Simulation summary

BaSrHfGeO6 [F-43m]
functional: r2SCAN meta-GGA
volume: 12.7 Å3/atom

(001) Mo4S10Se7Te3Ti3Zr3 surface [No. 1]
functional: r2SCAN+rVV10
surface energy: 0.15 J/m^2